DFT results

RbBeSb (space group P4/nmm) | r2SCAN | net spin moment: 0.0 μ_B/atom